Computed values

[PBE0-D3(BJ)//ωB97X-D3(BJ)] the gas-phase dissociative electron attachment e⁻ + TaCl4(NSi2H6) → TaCl4⁻ + NSi2H6 (remark: not checked against measurements; a ground state's spin is unsure): thermochemical reaction threshold ΔE(0 K) = 2.05 eV
[PBE0-D3(BJ)//ωB97X-D3(BJ)] gas-phase dissociative ionization e⁻ + Zr(CF3)(OMe)3 → Zr(CF3)(OMe)2 + OCH3⁺ (rearranged) + 2 e⁻ (remark: not checked against measurements): thermochemical reaction threshold ΔE(0 K) = 12.15 eV
[ωB97M-V//ωB97X-D3(BJ)] dissociative ionization of gas-phase SiCl(OSiH3) by electron impact to give Si(OSiH3)⁺ + Cl + 2e⁻ (remark: not checked against measurements): thermochemical reaction threshold ΔE(0 K) = 10.82 eV
[ωB97M-V//ωB97X-D3(BJ)] dissociative ionization of gas-phase HfCl4(AsH3) by electron impact to give HfCl3(AsH3)⁺ + Cl + 2e⁻ (remark: not checked against measurements): thermochemical reaction threshold ΔE(0 K) = 11.25 eV
[ωB97M-V//ωB97X-D3(BJ)] SbOBr + O⁺ + 2e⁻ channel in the electron ionization of gas-phase SbO2Br (remark: not checked against measurements): thermochemical reaction threshold ΔE(0 K) = 15.88 eV
[r2SCAN-D4//ωB97X-D3(BJ)] gas-phase ion-pair formation e⁻ + PH2(vinyl) → PH2⁻ + C2H3⁺ + e⁻ (remark: not checked against measurements): thermochemical reaction threshold ΔE(0 K) = 10.79 eV
[CCSD(T)//ωB97X-D3(BJ)] gas-phase dissociative electron attachment e⁻ + BMe2(OiPr) → BMe(OiPr)⁻ + CH3 (remark: not checked against measurements): thermochemical reaction threshold ΔE(0 K) = 4.09 eV
[B2GP-PLYP-D3(BJ)//ωB97X-D3(BJ)] reaction TiOCl(g) + e⁻ → TiO(g) + Cl⁻(g) (remark: not checked against measurements): thermochemical reaction threshold ΔE(0 K) = 1.07 eV
[B2GP-PLYP-D3(BJ)//ωB97X-D3(BJ)] gas-phase ion-pair formation e⁻ + SiH2MeCl → SiH2Cl⁺ + CH3⁻ + e⁻ (remark: not checked against measurements): thermochemical reaction threshold ΔE(0 K) = 11.66 eV
[ωB97M-V//ωB97X-D3(BJ)] gas-phase dissociative ionization e⁻ + RhCp(CO)(PMe3) → RhCp(PMe3) + CO⁺ + 2 e⁻ (remark: not checked against measurements; a ground state's spin is unsure): thermochemical reaction threshold ΔE(0 K) = 16.55 eV
[B2GP-PLYP-D3(BJ)//ωB97X-D3(BJ)] gas-phase ion-pair formation e⁻ + ZnCl(OtBu) → ZnCl⁻ + OtBu⁺ (rearranged) + e⁻ (remark: not checked against measurements): thermochemical reaction threshold ΔE(0 K) = 7.41 eV
[PBE0-D3(BJ)//ωB97X-D3(BJ)] the gas-phase ion-pair formation e⁻ + SnH3(OMe) → SnH3⁻ + OCH3⁺ (rearranged) + e⁻ (remark: not checked against measurements): thermochemical reaction threshold ΔE(0 K) = 8.60 eV
[ωB97M-V//ωB97X-D3(BJ)] gas-phase DEA channel B(AsH3) + e⁻ → B⁻ + AsH3 (remark: not checked against measurements): thermochemical reaction threshold ΔE(0 K) = -0.14 eV
[B2GP-PLYP-D3(BJ)//ωB97X-D3(BJ)] gas-phase ion-pair formation e⁻ + PH2(OMe) → PH2⁻ + OCH3⁺ (rearranged) + e⁻ (remark: not checked against measurements): thermochemical reaction threshold ΔE(0 K) = 9.39 eV
[ωB97M-V//ωB97X-D3(BJ)] gas-phase electron-impact dissociative ionization Mo(CO)3(PF3) + e⁻ → PF3⁺ + Mo(CO)3 + 2e⁻ (remark: not checked against measurements): thermochemical reaction threshold ΔE(0 K) = 12.80 eV
[r2SCAN-D4//ωB97X-D3(BJ)] gas-phase electron-impact dissociative ionization AlCl(PH3) + e⁻ → PH3⁺ + AlCl + 2e⁻ (remark: not checked against measurements): thermochemical reaction threshold ΔE(0 K) = 9.81 eV
[ωB97M-V//ωB97X-D3(BJ)] GaBr2 + F⁺ + 2e⁻ channel in the electron ionization of gas-phase GaFBr2 (remark: not checked against measurements): thermochemical reaction threshold ΔE(0 K) = 22.51 eV
[r2SCAN-D4//ωB97X-D3(BJ)] electron-attachment-induced CO loss from gas-phase Mo(C6H6)(CO)2 giving Mo(C6H6)(CO)⁻ (remark: not checked against measurements): thermochemical reaction threshold ΔE(0 K) = 1.52 eV
[PBE0-D3(BJ)//ωB97X-D3(BJ)] gas-phase dissociative ionization e⁻ + HfCl2(OMe) → HfCl(OMe)⁺ + Cl + 2 e⁻ (remark: not checked against measurements): thermochemical reaction threshold ΔE(0 K) = 11.91 eV
[r2SCAN-D4//ωB97X-D3(BJ)] gas-phase dissociative electron attachment e⁻ + TaO(OMe) → Ta(OMe)⁻ + O (remark: not checked against measurements): thermochemical reaction threshold ΔE(0 K) = 7.96 eV
[ωB97M-V//ωB97X-D3(BJ)] gas-phase ion-pair formation e⁻ + AlMe(hfac) → AlMe⁺ + hfac⁻ + e⁻, hfac: hexafluoroacetylacetonato (remark: not checked against measurements): thermochemical reaction threshold ΔE(0 K) = 8.95 eV
[r2SCAN-D4//ωB97X-D3(BJ)] gas-phase dissociative ionization e⁻ + PhSH → C6H5S⁺ (SMILES [S]c1ccccc1) + H + 2 e⁻, parent molecule: benzenethiol (remark: not checked against measurements; a ground state's spin is unsure): thermochemical reaction threshold ΔE(0 K) = 11.65 eV
[PBE0-D3(BJ)//ωB97X-D3(BJ)] electron-induced heterolytic cleavage SiHFCl2 → SiHCl2⁺ + F⁻ in the gas phase (remark: not checked against measurements): thermochemical reaction threshold ΔE(0 K) = 11.04 eV
[ωB97M-V//ωB97X-D3(BJ)] gas-phase electron-impact dissociative ionization IrCl3(OH) + e⁻ → OH⁺ + IrCl3 + 2e⁻ (remark: not checked against measurements): thermochemical reaction threshold ΔE(0 K) = 15.36 eV